{"formula": "LaBa2SbO6(010) surface", "sg": "C2/m", "case": "film 6.1 angstroms in thickness", "xc": "PBE0@PBE", "calculated Eg (direct) [eV]": 4.241}
{"formula": "Al2NiPt(100) surface", "sg": "P21", "case": "film 9.5 angstroms in thickness", "xc": "r²SCAN+rVV10", "density of states within about 0.2 eV of the Fermi energy [states/eV per atom]": 0.361}
{"formula": "fluorite CdF2(111) surface", "case": "film 15.8 angstroms in thickness", "experiment": "bulk CdF2 (Fm-3m): band gap = 8.0 eV (approximate value)", "xc": "HSE06@PBE", "calculated energy gap [eV]": 5.04}
{"formula": "SrLaCuO4", "sg": "I4mm", "xc": "GGA-PBEsol", "density of states within about 0.4 eV of the Fermi energy [states/eV per atom]": 0.250}
{"formula": "L10 FeNi(110) surface", "case": "film 10.5 angstroms in thickness", "xc": "EAM (force field)", "surface energy σ [J m-2]": 1.90}
{"formula": "Ir2YSi2(100) surface", "sg": "I4/mmm", "case": "film 12.0 angstroms in thickness", "xc": "DFT-LDA", "surface energy σ [J m-2]": 2.45}
{"formula": "Ge2SnSiO8", "sg": "Immm", "xc": "GGA-PBEsol", "cell length a [Å]": 5.850, "b-axis lattice constant [Å]": 6.257, "lattice constant c [Å]": 6.387}
{"formula": "CsCl-type CsBr(110) surface", "sg": "Pm-3m", "case": "film 12.0 angstroms in thickness", "experiment": "bulk CsBr (CsCl type, Pm-3m): band gap = 7.3 eV (mostly low-temperature values)", "xc": "GGA-PBEsol", "calculated energy gap [eV]": 3.96}
{"formula": "MnTe2", "sg": "Pa-3", "case": "(001) surface, 6.4 Å film", "xc": "GGA-PBE", "mean NN distance [Å]": 2.706, "film thickness t from the outermost nuclear positions [Å]": 5.117, "smallest interatomic separation [Å]": 2.688}
{"formula": "Ga2NP(11-20) surface", "sg": "P3m1", "case": "film 7.1 angstroms in thickness", "xc": "GGA-PBEsol", "ionisation energy [eV]": 5.38}
{"formula": "Sn4PbTe5(110) surface", "sg": "I4/mmm", "case": "film 12.9 angstroms in thickness", "xc": "HSE", "calculated Eg (direct) [eV]": 0.964}
{"formula": "BAlAsBi", "sg": "R3m", "xc": "HSE06@PBE", "calculated Eg (direct) [eV]": 0.899}
{"formula": "InTl", "sg": "R-3m", "case": "cadmium dopant on a thallium site (Cd_Tl), doped with 12.5% cadmium", "xc": "r²SCAN", "density of states within about 0.4 eV of the Fermi energy [states/eV per atom]": 0.424}
{"formula": "SiGe7", "sg": "Cmm2", "case": "manganese dopant on a germanium site (Mn_Ge) (site 4 of 4), (110)-oriented, in-plane biaxial strain of -1%, 1 of 28 sites doped", "xc": "GGA-PBE", "remark": "doubtful: it includes the strain energy of another functional's geometry", "energy of substitution [eV]": 1.56}
{"formula": "MgGePAs(11-20) surface", "sg": "R3m", "case": "film 8.0 angstroms in thickness", "xc": "PET-OMat-S (machine-learned potential)", "surface energy σ [J m-2]": 0.31}
{"formula": "Zr3Hf2N5", "sg": "C2/m", "case": "neutral interstitial nitrogen (N_i), supercell of 30 atoms", "xc": "GGA-PBE", "maximum host-atom displacement [Å]": 0.315}
{"formula": "Li2ClF", "sg": "P4/mmm", "xc": "SevenNet-0 (machine-learned potential)", "atomic volume [A^3/atom]": 13.2}
{"formula": "Al5GaSb4As2", "sg": "Pm", "xc": "r²SCAN", "average electron effective mass [m_e]": 0.25}
{"formula": "CrN", "sg": "P-6m2", "case": "(11-20) surface, 9.4 Å film", "xc": "GGA-PBE", "density of states within about 0.2 eV of the Fermi energy [states/eV per atom]": 0.932}
{"formula": "YAl2InN4", "sg": "Cmmm", "xc": "revTPSS", "average electron effective mass [m_e]": 0.15}
{"formula": "Ga5InN6", "sg": "P1", "case": "neutral vacancy on the gallium sublattice (V_Ga) (site 2 of 5), supercell of 24 atoms", "xc": "r²SCAN", "calculated E_LUMO − E_HOMO [eV]": 0.085}
{"formula": "SnHfSe2S2", "case": "nanosheet", "xc": "HSE", "remark": "doubtful: it includes the strain energy of another functional's geometry", "ΔE_mix vs. isostructural 2D HfSnSe4 and 2D HfSnS4 [meV atom⁻¹]": 3.870}
{"formula": "NiCoB", "sg": "Fmmm", "case": "neutral vacancy on the nickel sublattice (V_Ni), biaxially strained by -2.4% in the (100) plane (tetragonal {001}), cell of 24 atoms, relative to the elemental phases", "xc": "GGA-PBEsol", "E_f [eV]": 1.42}
{"formula": "Ga2PAs(001) surface", "sg": "C2/m", "case": "film 6.7 angstroms in thickness", "xc": "HSE06@PBE", "electron affinity [eV]": 4.18}